DFT results

Formula, Method, Remark, ΔE_rxn (species adsorbed separately) [eV]
CH3CHCH2(a) → CH3CHCH(a) + H(a) on the Mo(110) facet, RPBE//rev-vdW-DF2, not checked against measurements, -0.47
CH2C(O)CHC(CH2)O(a) → CH2C(O)CHC(CH)O(a) + H(a) on the Ru(0001) facet, RPBE//rev-vdW-DF2, not checked against measurements, 0.59